Relaxed structures from a DFT study of amorphous Ru36Ta54N10; melt-quenched

They can include metastable forms, forms that only their symmetry keeps from distorting, and reference structures, such as a clean host or a free molecule. Many lattices were held, and may come from another functional. Learned potentials proposed many of the starting structures, and made any amorphous part.

A cell of the glass (14 N, 50 Ru and 76 Ta atoms), relaxed in PBEsol with its volume free:
140
Lattice="12.8949 0 0 0 12.8949 0 0 0 12.8949" pbc="T T T"
Ru 1.393 2.246 0.08
Ta 4.348 11.239 0.117
N 6.171 12.243 0.11
Ta 11.947 3.225 0.338
Ta 1.88 9.223 0.265
Ta 1.279 5.157 0.403
Ru 5.405 3.336 0.562
Ru 9.624 4.076 0.631
Ru 10.06 1.309 0.743
Ru 4.214 8.762 0.79
Ta 10.263 11.325 0.837
Ta 12.474 0.542 1.375
Ru 3.811 5.563 1.437
Ta 5.6 0.745 1.523
Ru 0.403 7.549 1.507
Ta 8.799 6.413 1.598
Ta 6.893 10.884 1.633
Ta 7.719 2.672 1.708
Ru 12.68 10.533 1.702
Ru 8.422 8.894 1.792
N 1.147 12.155 1.779
Ta 3.328 2.966 1.948
Ta 11.634 5.435 2.052
Ta 6.025 7.779 2.091
N 8.132 4.595 2.185
N 4.978 11.739 2.242
Ta 3.061 12.639 2.273
Ta 10.979 8.676 2.492
Ta 0.615 2.962 2.602
Ta 6.144 4.918 2.657
Ta 2.714 7.506 2.854
Ta 8.304 0.25 2.985
N 4.198 1.37 3.049
Ru 1.399 5.308 3.078
Ta 4.34 10.038 3.141
Ru 10.815 12.617 3.112
Ta 10.511 2.272 3.214
Ru 8.875 10.783 3.559
N 8.275 2.274 3.69
Ta 0.624 12.224 3.834
Ru 10.194 6.643 3.882
Ru 7.549 7.023 3.92
Ta 5.798 2.378 3.963
Ta 0.717 9.425 4.033
Ta 8.843 4.372 4.135
Ru 12.671 7.144 4.088
N 2.714 9.283 4.114
Ru 6.121 11.999 4.05
Ru 4.875 6.853 4.21
Ta 3.61 4.798 4.296
Ru 11.941 4.403 4.394
Ta 6.648 9.281 4.537
Ru 12.566 1.48 4.552
Ru 11.432 10.585 4.596
Ta 2.942 1.142 4.683
Ru 2.897 11.399 4.971
Ta 9.464 8.865 5.203
Ta 1.38 3.414 5.337
Ru 6.42 4.604 5.325
Ta 8.27 1.748 5.686
Ta 3.707 8.561 5.745
Ta 7.985 11.706 5.833
Ta 1.281 6.162 5.888
Ta 10.82 12.827 5.927
Ru 5.705 0.755 6.119
Ru 8.568 6.623 6.139
Ta 10.916 2.888 6.225
N 2.787 4.731 6.347
Ta 10.957 5.854 6.386
Ta 12.245 8.393 6.404
Ta 5.058 11.023 6.364
Ta 4.292 3.202 6.48
N 5.73 8.989 6.48
N 2.402 2.037 6.594
Ta 6.13 6.898 6.611
Ta 0.159 11.1 6.692
N 8.932 0.234 7.016
Ta 8.474 4.16 7.044
Ta 0.481 1.093 7.079
Ru 10.556 10.292 7.295
Ru 12.656 4.346 7.426
Ru 1.694 8.199 7.382
Ta 7.708 9.275 7.411
N 1.638 12.352 7.535
Ta 3.411 0.594 7.737
Ta 3.647 5.959 7.787
Ru 10.2 7.859 7.899
Ta 6.464 2.233 8.014
Ta 2.635 10.572 8.034
Ru 5.98 4.79 8.112
Ta 9.645 1.695 8.348
Ta 1.92 3.396 8.261
N 4.361 11.6 8.305
Ru 4.835 8.693 8.358
Ta 6.207 12.4 8.513
Ru 8.192 6.186 8.625
Ta 8.927 11.779 8.63
Ta 0.296 6.37 8.883
Ru 11.484 12.322 8.91
Ru 12.206 2.224 9.079
Ru 4.165 3.15 9.172
Ta 10.59 4.648 9.164
Ta 12.799 9.511 9.247
Ta 0.98 12.366 9.548
Ru 7.971 3.666 9.597
Ru 6.957 9.68 9.703
Ta 2.706 8.065 9.758
Ta 5.826 6.9 9.899
Ru 7.768 0.989 10.079
Ru 2.707 5.417 10.122
Ru 11.311 7.614 10.155
Ta 8.667 7.971 10.227
Ta 3.782 12.102 10.299
Ru 2.116 1.586 10.397
Ta 10.408 10.233 10.483
Ta 0.397 3.88 10.7
Ta 5.32 1.603 10.813
Ru 5.683 4.39 10.808
Ru 4.602 9.412 10.929
Ru 1.884 10.261 10.885
Ta 6.565 11.586 11.105
Ta 10.021 2.623 11.187
Ru 9.923 12.683 11.181
Ta 12.285 1.028 11.389
Ta 8.638 5.329 11.388
Ru 0.922 7.104 11.527
N 7.387 6.984 11.569
Ru 12.323 11.331 11.738
Ta 3.333 3.618 11.789
Ta 11.437 5.745 11.911
Ru 7.526 2.912 12.038
Ta 3.611 6.806 12.167
Ru 8.558 10.311 12.25
Ta 6.625 8.686 12.331
Ta 12.041 8.875 12.459
Ru 3.661 1.063 12.632
Ta 1.664 12.318 12.604
Ru 9.866 7.911 12.652
Ta 7.993 0.341 12.78
Ta 6.177 5.818 12.794

A cell of the glass (14 N, 50 Ru and 76 Ta atoms), relaxed in PBEsol with its volume free:
140
Lattice="12.8769 0 0 0 12.8769 0 0 0 12.8769" pbc="T T T"
N 2.784 7.459 0.135
Ru 8.826 9.446 0.056
Ru 11.746 0.307 0.155
Ru 7.413 0.555 0.2
Ta 0.745 7.934 0.286
Ta 5.944 5.018 0.434
Ru 12.749 10.52 0.382
Ta 3.174 5.428 0.486
Ru 9.568 2.319 0.621
Ta 8.888 4.951 0.708
Ta 2.059 2.866 0.909
Ru 10.344 7.15 0.983
Ta 9.77 11.824 0.991
Ta 1.157 0.074 1.281
N 7.217 6.215 1.506
Ru 6.921 2.721 1.639
Ta 5.912 9.324 1.842
Ta 11.908 4.238 2.001
Ta 4.198 1.082 2.136
Ru 4.539 3.793 2.126
Ta 3.168 7.97 2.072
Ta 3.696 11.181 2.159
Ta 11.124 9.243 2.312
Ta 6.502 12.203 2.415
Ta 11.103 1.359 2.48
Ru 12.683 6.817 2.494
Ta 8.344 7.693 2.529
Ru 8.375 10.409 2.511
Ru 8.599 0.734 2.58
N 2.157 1.418 2.585
Ru 1.913 5.149 2.618
Ta 1.283 9.89 2.566
Ru 12.009 11.824 2.587
Ru 9.209 3.443 2.97
N 5.039 7.847 2.975
Ru 0.465 2.452 3.264
Ta 7.159 5.031 3.273
Ta 10.297 5.734 3.512
N 5.313 10.706 3.459
Ta 4.289 5.911 3.561
N 12.791 8.622 3.588
Ta 2.966 2.984 3.945
Ta 6.478 2.147 4.028
Ta 1.596 12.764 4.048
Ta 9.79 11.831 4.158
N 4.479 1.551 4.263
Ta 1.598 7.603 4.446
Ru 6.46 7.749 4.457
Ta 4.111 9.267 4.453
Ta 0.4 4.927 4.626
Ru 9.429 9.162 4.69
Ta 6.966 10.277 4.728
Ta 12.437 10.444 4.654
Ta 4.602 12.398 4.721
Ru 11.923 0.458 4.941
Ru 9.21 1.707 4.93
Ta 11.259 3.079 4.87
Ru 7.411 12.792 5.036
Ta 11.629 7.715 5.126
Ru 5.51 4.246 5.366
Ru 8.409 4.288 5.491
Ru 2.125 10.629 5.467
Ta 8.793 6.756 5.554
Ru 2.64 4.67 5.799
Ru 4.2 6.722 5.829
Ta 1.186 2.045 6.038
Ta 4.418 2.096 6.367
Ta 11.049 5.33 6.458
Ru 2.778 0.114 6.634
Ru 0.636 6.57 6.752
Ru 2.879 8.492 6.774
Ta 10.614 10.219 6.84
Ta 0.181 12.084 6.795
Ta 9.907 0.363 6.857
Ta 6.454 5.979 6.944
Ta 5.821 8.814 6.9
Ru 0.194 9.142 6.872
Ru 8.248 10.989 6.911
Ta 7.41 2.304 6.952
Ru 10.036 3 7.193
Ru 4.303 10.751 7.159
Ta 6.032 12.617 7.205
Ru 0.165 3.945 7.333
Ru 8.431 8.452 7.429
Ru 12.244 1.399 7.723
Ru 2.839 3.519 8.034
N 5.611 1.589 8.144
Ta 10.633 7.506 8.093
Ta 3.724 5.967 8.286
N 5.332 7.336 8.289
Ta 2.037 10.654 8.356
Ta 8.95 5.066 8.465
Ta 5.729 3.691 8.735
N 6.927 5.443 8.85
Ru 1.625 7.922 8.783
Ta 11.043 12.138 8.967
Ru 1.444 0.199 9.055
Ta 3.671 1.427 9.15
Ru 1.332 5.388 9.116
Ta 6.533 10.608 9.055
Ta 12.281 9.691 9.228
Ru 8.565 12.498 9.187
Ru 11.54 5.193 9.341
Ta 4.156 8.734 9.331
Ru 8.328 2.527 9.47
Ta 10.97 2.818 9.463
Ta 7.041 7.57 9.504
Ta 9.295 9.653 9.652
Ta 1.05 2.843 9.785
Ta 6.333 0.769 10.069
N 10.909 8.303 10.092
Ta 3.818 11.487 10.314
Ru 12.17 0.907 10.496
Ta 12.684 7.156 10.472
Ta 3.774 4.256 10.642
Ta 7.252 5.16 10.815
N 5.909 11.452 10.831
Ta 9.632 6.817 10.951
Ta 2.644 6.929 10.986
Ru 1.617 9.435 10.967
Ta 0.558 11.678 10.998
N 4.377 0.647 11.091
Ta 9.54 0.967 11.262
Ru 9.802 4.132 11.282
Ru 10.583 11.407 11.346
Ru 5.155 6.802 11.442
Ru 6.178 9.401 11.461
Ta 7.873 11.477 11.61
Ta 2.363 1.007 11.682
Ru 1.127 4.799 11.751
N 1.197 2.766 11.917
Ta 7.462 2.822 11.913
Ta 11.182 9.015 12.102
Ta 4.774 2.318 12.392
Ta 12.024 2.743 12.399
Ta 11.772 5.657 12.5
Ta 3.908 9.182 12.496
Ta 5.123 12.197 12.642
Ta 7.355 7.441 12.676
Ru 2.494 11.272 12.821

A cell of the glass (14 N, 50 Ru and 76 Ta atoms), relaxed in PBEsol with its volume free:
140
Lattice="12.8776 0 0 0 12.8776 0 0 0 12.8776" pbc="T T T"
Ta 5.794 7.718 0.14
Ru 1.48 6.636 0.156
Ta 9.084 8.409 0.201
Ta 3.735 12.572 0.338
Ru 7.651 5.571 0.351
Ru 11.889 7.794 0.409
Ta 7.073 10.631 0.368
Ta 9.895 3.704 0.545
Ta 12.207 5.244 0.488
Ru 7.927 2.128 0.59
Ta 2.827 4.41 0.613
Ru 9.679 11.185 0.574
Ru 12.338 11.456 0.637
Ru 10.53 1.008 0.659
Ta 3.825 9.505 0.846
Ru 5.875 0.263 1.217
Ru 0.123 2.97 1.23
Ta 0.818 0.558 1.466
N 5.807 9.495 1.518
Ru 2.1 11.24 1.454
Ru 5.624 3.319 1.735
Ta 3.393 6.944 1.755
Ta 8.422 12.862 1.946
Ta 11.054 9.526 2.11
N 9.38 8.184 2.238
Ru 1.284 8.721 2.151
Ta 3.376 2.251 2.315
Ta 9.138 6.109 2.311
Ta 6.093 5.685 2.351
Ta 12.495 6.892 2.729
Ta 7.37 8.597 2.666
Ru 11.006 12.222 2.815
Ru 11.129 4.577 2.865
Ta 11.07 2.068 3.015
Ta 8.157 3.194 2.955
Ta 5.866 11.141 2.954
Ta 1.053 4.274 3.176
Ru 3.602 4.914 3.432
Ta 0.598 11.098 3.49
Ta 3.35 12.721 3.52
Ta 6.208 1.166 3.582
N 7.636 5.113 3.645
Ru 0.907 1.544 3.691
Ru 4.865 7.46 3.733
Ta 3.451 9.891 3.774
N 7.488 12.397 3.845
Ru 8.602 10.69 3.91
N 0.707 6.073 4.233
N 4.332 1.811 4.253
Ta 2.197 7.544 4.308
Ta 9.92 7.972 4.297
Ru 12.598 8.722 4.509
Ta 9.208 0.624 4.607
N 9.387 2.695 4.584
Ta 5.61 3.645 4.613
Ta 7.157 6.755 4.89
Ru 5.995 9.484 4.914
Ta 10.954 10.584 4.916
Ta 9.276 4.759 5.024
Ta 12.13 0.345 5.218
Ta 2.696 2.617 5.266
Ta 12.399 3.231 5.491
Ta 11.853 6.154 5.504
N 0.304 11.437 5.509
Ta 1.727 5.204 5.798
Ta 6.893 11.937 5.816
Ru 1.925 12.709 5.843
Ta 4.905 0.983 6.117
Ta 7.821 2.535 6.089
Ta 4.534 5.705 6.059
N 10.981 4.482 6.218
Ru 3.957 8.248 6.203
Ta 1.476 9.869 6.218
Ta 4.025 11.154 6.155
Ta 8.335 9.464 6.275
Ru 9.113 7.076 6.6
N 1.22 3.48 6.785
Ru 7.202 4.981 6.803
Ru 0.802 7.427 6.841
Ta 9.628 12.016 6.834
Ta 11.115 8.738 7.04
Ru 11.063 1.178 7.356
Ru 12.468 11.51 7.446
Ta 0.812 1.588 7.463
Ru 5.457 3.057 7.512
Ru 5.943 9.819 7.538
Ru 7.131 0.768 7.768
Ta 10.165 3.607 7.794
Ta 6.076 7.439 7.92
Ru 3.344 1.12 8.034
Ta 3.074 3.863 7.963
Ta 2.935 6.828 8.226
Ru 11.478 6.494 8.43
Ta 0.5 4.777 8.575
Ru 3.465 9.552 8.584
Ta 1.999 11.766 8.637
Ta 4.955 11.87 8.672
Ta 8.84 5.87 8.799
Ru 8.274 8.66 8.816
Ta 0.499 8.889 8.767
Ta 7.771 11.382 8.81
Ru 7.833 3.273 8.88
Ta 10.638 10.729 9.114
Ta 9.341 1.009 9.174
Ta 5.474 5.113 9.189
Ru 11.983 2.721 9.406
Ru 12.478 0.201 9.525
Ta 6.081 1.405 9.9
N 7.393 5.034 9.946
Ta 1.709 2.215 10.032
Ta 10.323 8.001 10.139
Ru 4.141 3.104 10.204
Ta 6.009 9.451 10.326
N 9.25 11.941 10.26
Ru 4.551 7.265 10.424
Ru 0.342 10.625 10.405
Ru 3.56 0.362 10.639
Ta 10.93 4.663 10.563
Ta 2.775 5.374 10.682
Ru 2.099 8.131 10.666
Ta 0.003 6.823 10.806
Ta 7.456 6.921 10.948
Ta 3.366 10.472 11.011
Ru 9.669 2.384 11.231
Ru 8.432 10.162 11.153
Ru 5.824 11.817 11.28
Ta 10.997 12.33 11.407
Ta 7.227 3.78 11.497
Ru 0.633 4.215 11.458
Ta 1.265 12.534 11.606
Ru 11.101 9.712 11.737
Ta 8.136 0.081 11.774
N 6.742 1.658 11.829
N 4.614 8.953 11.827
Ta 12.191 2.013 11.855
Ru 9.983 6.222 12.118
Ru 5.005 5.1 12.27
Ru 2.205 2.042 12.516
Ta 4.871 2.23 12.48
Ta 0.898 9.409 12.592
